Task: estimate the DFT (LDA) result for the (001) surface of Rb3Mn2Br7 [I4/mmm] (13.6 Å film) (remark: not the ground state).
Answer: largest spin moment on one atom 4.535 μB

Q: What does r²SCAN+D4 give for MgZn2S2Te [Imm2]?
A: The hole mass (harmonic mean over directions) is 0.587 m_e.

Task: estimate the PBEsol+U result for a neutral Cu interstitial in Ca6TiO8 [Fm-3m] (30-atom cell) (remark: doubtful).
Answer: net spin moment of the cell 0.332 μB and largest spin moment on one atom 0.070 μB

Q: What does hybrid DFT (HSE06) give for Sn_Mg (site 3 of 3) in Mg5Ag6Al [C2/m] (1 in 10)?
A: The density of states within about 0.4 eV of the Fermi level is 0.220 states/eV per atom.

Task: estimate the hybrid DFT (HSE06) result for the (10-10) facet of Pd2Sn [P-62m] (6.4 Å film).
Answer: work function 4.59 eV

Task: estimate the DFT-PBEsol result for In_Ga× (site 2 of 3) in InGa2As3 [P-4m2] (24-atom cell).
Answer: theoretical gap between filled and empty levels 0.017 eV

Task: estimate the BEEF-vdW result for S_Se (next to 2 Ir and 1 Ni) in IrNiSe4 [C2/m] (1 in 24).
Answer: density of states within about 0.4 eV of the Fermi level 0.525 states/eV per atom

Q: What does DFT (r2SCAN) give for Li substituting for Ag (next to 2 Ag and 10 Pt) in Pt5Ag3 [Cmmm] (16.7% Li)?
A: The density of states within about 0.4 eV of the Fermi level is 0.760 states/eV per atom.

Q: What does HSEsol give for Ta2W5MoN8 [P1]?
A: The density of states within about 0.4 eV of the Fermi level is 0.337 states/eV per atom.

Q: What does rev-vdW-DF2 give for the (10-10) surface of Ni2Zn2Ge [P-3m1] (13.6 Å film)?
A: The density of states within about 0.2 eV of the Fermi level is 0.454 states/eV per atom.

Q: What does PET-OMat-S (machine-learned potential) give for TaMo2B2 [P4/mbm]?
A: The formation energy is -0.46 eV/atom.

Q: What does DFT (LDA) give for Pb_W (site 2 of 2) in Ti3Nb2W2N7 [P3m1] (12.5% Pb)?
A: The density of states within about 0.4 eV of the Fermi level is 0.409 states/eV per atom.

Q: What does HSE06+D3(BJ) give for a neutral H vacancy in AuTeH [P-1] (36-atom cell)?
A: The density of states within about 0.4 eV of the Fermi level is 0.136 states/eV per atom.

Task: estimate the revTPSS result for a sheet of CuC2NH2Br [P-1] (1 layer).
Answer: ionization energy 4.36 eV

Task: estimate the MACE-MPA-0 (machine-learned potential) result for Li substituting for Ga in Fe6GaSi [P4/mmm] (1 in 4).
Answer: substitution energy 1.22 eV

Q: What does r²SCAN+rVV10 give for Sn6Te4S5 [P1]?
A: The mean distance from S to its 3 nearest neighbours is 2.702 Å.

Task: estimate the vdW-DF3-opt1 result for Rh3Al4 [R-3m] (remark: doubtful: it includes the strain energy of another functional's geometry).
Answer: formation energy -0.90 eV/atom

Q: What does DFT (r2SCAN) give for VWRu2Ni4Si10 [C2]?
A: The density of states within about 0.4 eV of the Fermi level is 0.267 states/eV per atom and the energy of mixing from WRuNi2Si5 and VRuNi2Si5 in the Imm2 structure is -5.892 meV/atom.

Q: What does HISS give for the (11-20) surface of LaAgSeTe [R-3m] (7.1 Å film)?
A: The theoretical smallest direct gap is 2.305 eV.

Q: What does SOGGA11 give for Va_Zr× (next to 2 Ge and 4 Si) in Zr3GeSi [C2/m] (30-atom cell)?
A: The density of states within about 0.4 eV of the Fermi level is 0.729 states/eV per atom.

Task: estimate the hybrid DFT (HSE06) result for the (010) surface of Cd2Hg2STe3 [Cm] (4.5 Å film).
Answer: ionization energy 5.80 eV

Q: What does hybrid DFT (HSE06) give for B4P3As [P3m1]?
A: The theoretical widest gap near the Fermi level is 1.628 eV and the theoretical gap between filled and empty levels is 1.628 eV.

Q: What does DFT (r2SCAN) give for Cd substituting for Ag in AgGa2Se4 [P-42m] (1 in 4)?
A: The density of states within about 0.4 eV of the Fermi level is 0.392 states/eV per atom.

Task: estimate the DFT (r2SCAN) result for Al_Ge in filled skutterudite BaPt4Ge12 (4.17% Al).
Answer: lattice constant a 8.735 Å, mean distance from the doped site to its 4 nearest neighbours 2.582 Å and change in volume per atom 0.589 %